Calculated properties

Within ωB97X-D3(BJ), the vapor-phase conversion of Co(CO)3 into CoH(CH3)(CO)3 via CH4 oxidative addition (remark: a species has a lower, rearranged form) is found to have a product C-H distance for the bond that was broken of 2.21 Å, a MBO(C···H) for the cleaved bond in the product of 0.13, a new Co–C bond length in the product of 1.99 Å, a Mayer bond order between the newly bonded Co and C atoms in the product of 0.90, a new Co–H bond length in the product of 1.48 Å and a Mayer bond order between the newly bonded Co and H atoms in the product of 0.74.

Within ωB97X-D3(BJ), TS(Al(C2H5)3 + O → Al(CH3CH)(C2H5)2 + OH, gas-phase abstraction) (on the triplet potential energy surface) is found to have a C···H separation in the bond undergoing cleavage of 1.28 Å, a C-H Mayer bond order (breaking bond) of 0.53, a distance between the O and H atoms of the bond being made of 1.24 Å and a Mayer bond order of the incipient O···H bond of 0.40.

the entrance complex for the Nb(CH3O)4(HCHO) + OH abstraction channel of the gas-phase O + Nb(CH3O)5 reaction (2S+1 = 3) was studied in ωB97X-D3(BJ), where its distance between the C and H atoms whose bond is broken in the reaction equals 1.10 Å, its MBO(C–H) for the bond broken during the reaction equals 0.97, its O–H separation for the bond created by the reaction equals 2.71 Å and its O-H Mayer bond order (bond formed by the reaction) equals 0.00.

Within ωB97X-D3(BJ), the Ta(CH3O)4(HCHO)···OH product complex formed by gas-phase abstraction from Ta(CH3O)5 by atomic oxygen (2S+1 = 3) is found to have a distance between the C and H atoms whose bond is broken in the reaction of 2.54 Å, a MBO(C–H) for the bond broken during the reaction of 0.05, an O–H separation for the bond created by the reaction of 0.97 Å and an O-H Mayer bond order (bond formed by the reaction) of 0.93.

the reactant complex of the gas-phase abstraction Si(CH3)3(N(CH3)2) + Cl → Si(CH3)3(N(CH2)(CH3)) + HCl (S = 1/2) was studied in ωB97X-D3(BJ), where its distance between the C and H atoms whose bond is broken in the reaction equals 1.10 Å, its MBO(C–H) for the bond broken during the reaction equals 0.95, its Cl–H separation for the bond created by the reaction equals 3.01 Å and its Cl-H Mayer bond order (bond formed by the reaction) equals 0.00.

Within ωB97X-D3(BJ), the product complex of the gas-phase abstraction Si(OCH3)4 + F → Si(OCH2)(OCH3)3 + HF (doublet) is found to have a distance between the C and H atoms whose bond is broken in the reaction of 4.17 Å, a MBO(C–H) for the bond broken during the reaction of 0.00, a F–H separation for the bond created by the reaction of 0.95 Å and a F-H Mayer bond order (bond formed by the reaction) of 0.92.

Within ωB97X-D3(BJ), the gas-phase abstraction Rh(acac)(cod) + CH3 → Rh(cyclo[CH2CH2CHCHCH2CHCHCH])(acac) + CH4 (acac: acetylacetonate, cod: 1,5-cyclooctadiene) is found to have a C–H bond distance (reacting bond, first reactant) of 1.11 Å, a Mayer bond index for the C-H bond that reacts in the first reactant of 0.94, a Hirshfeld partial charge on the Rh atom of the first reactant of 0.34 e and a q(C) at the reaction center of reactant 1 (Hirshfeld) of -0.07 e.

Within ωB97X-D3(BJ), the entrance complex for the Pt(CH2)(CH3)(CO)2 + HCl abstraction channel of the gas-phase Cl + Pt(CH3)2(CO)2 reaction (S = 1/2) is found to have a distance between the C and H atoms whose bond is broken in the reaction of 1.10 Å, a MBO(C–H) for the bond broken during the reaction of 0.95, a Cl–H separation for the bond created by the reaction of 3.00 Å and a Cl-H Mayer bond order (bond formed by the reaction) of 0.00.

Within ωB97X-D3(BJ), the product complex of the gas-phase abstraction Al(N(CH3)2)3 + NH2 → Al(CH3NCH2)(N(CH3)2)2 + NH3 (S = 1/2) is found to have a distance between the C and H atoms whose bond is broken in the reaction of 2.39 Å, a MBO(C–H) for the bond broken during the reaction of 0.11, a N–H separation for the bond created by the reaction of 1.02 Å and a N-H Mayer bond order (bond formed by the reaction) of 0.91.

The C-H interstitial pair in Al1 Ru1 (Pm-3m) (CsCl structure, 108-atom host supercell) was studied in r2SCAN, where its C–H separation in the most stable configuration found equals 3.72 Å.

the gas-phase abstraction Ti(CH3)Cl3 + OH → Ti(CH2)Cl3 + H2O was studied in ωB97X-D3(BJ), where its C–H bond distance (reacting bond, first reactant) equals 1.10 Å, its Mayer bond index for the C-H bond that reacts in the first reactant equals 0.91, its Hirshfeld partial charge on the Ti atom of the first reactant equals 0.45 e and its Hirshfeld partial charge on the C atom of the first reactant equals -0.24 e.

the gas-phase abstraction Si(OCH3)4 + CH3 → Si(OCH2)(OCH3)3 + CH4 was studied in ωB97X-D3(BJ), where its C–H bond distance (reacting bond, first reactant) equals 1.10 Å, its Mayer bond index for the C-H bond that reacts in the first reactant equals 0.97 and its q(C) at the reaction center of reactant 1 (Hirshfeld) equals -0.02 e.

Within ωB97X-D3(BJ), an intermediate of the gas-phase oxidative addition Ir(Me-amd)(CO) + CH4 → IrH(Me-amd)(CH3)(CO) (singlet, with both the old and the new bonds; Me-amd: N,N'-dimethylacetamidinate) is found to have a distance between the C and H atoms whose bond is broken in the reaction of 1.17 Å, a MBO(C–H) for the bond broken during the reaction of 0.76, an Ir–C separation for the bond created by the reaction of 2.38 Å, an Ir-C Mayer bond order (bond formed by the reaction) of 0.29, an Ir–H separation for the bond created by the reaction of 1.79 Å and an Ir-H Mayer bond order (bond formed by the reaction) of 0.30.

the reactant complex of the gas-phase abstraction Pt(acac)2 + Cl → Pt(CH3C(O)CHC(CH2)O)(acac) + HCl (doublet; acac: acetylacetonate) was studied in ωB97X-D3(BJ), where its distance between the C and H atoms whose bond is broken in the reaction equals 1.10 Å, its MBO(C–H) for the bond broken during the reaction equals 0.95, its Cl–H separation for the bond created by the reaction equals 4.52 Å and its Cl-H Mayer bond order (bond formed by the reaction) equals 0.00.

Within ωB97X-D3(BJ), the abstraction reaction SiH3N(CH3)2 + F → SiH3N(CH2)(CH3) + HF in the gas phase is found to have a C–H bond distance (reacting bond, first reactant) of 1.11 Å, a Mayer bond index for the C-H bond that reacts in the first reactant of 0.96 and a q(C) at the reaction center of reactant 1 (Hirshfeld) of -0.06 e.

Within ωB97X-D3(BJ), the transition state of the gas-phase abstraction Ir(acac)3 + OH → Ir(CH3C(O)CHC(CH2)O)(acac)2 + H2O (doublet path; acac: acetylacetonate) is found to have a C···H separation in the bond undergoing cleavage of 1.23 Å, a C-H Mayer bond order (breaking bond) of 0.67, a distance between the O and H atoms of the bond being made of 1.32 Å and a Mayer bond order of the incipient O···H bond of 0.36.

the In(CH3)3 + CF3 → In(CH2)(CH3)2 + CHF3 TS (abstraction, gas phase) (on the S = 1/2 spin surface) was studied in ωB97X-D3(BJ), where its C···H separation in the bond undergoing cleavage equals 1.29 Å, its C-H Mayer bond order (breaking bond) equals 0.60, its distance between the C and H atoms of the bond being made equals 1.42 Å and its Mayer bond order of the incipient C···H bond equals 0.42.

Within ωB97X-D3(BJ), the transition state of the gas-phase abstraction Co(tmeda)Cl2 + NH2 → Co(CH3N(CH3)CH2CHN(CH3)CH3)Cl2 + NH3 (triplet path; tmeda: tetramethylethylenediamine) (remark: spin-contaminated) is found to have a C···H separation in the bond undergoing cleavage of 1.19 Å, a C-H Mayer bond order (breaking bond) of 0.72, a distance between the N and H atoms of the bond being made of 1.61 Å and a Mayer bond order of the incipient N···H bond of 0.26.